HSE06 predicts that an As dangling bond (backed by two Ga) with O in place of the As near the interface of Al2O3 on As-terminated GaAs(001) (at a depth of 0.7 Å in GaAs, measured from interface 1 between its upper As-terminated (001) face and Al<sub>2</sub>O<sub>3</sub>) (remark: one site in one model; shallow levels aren't counted) has a charge state stable throughout the band gap of GaAs of 0.00 e.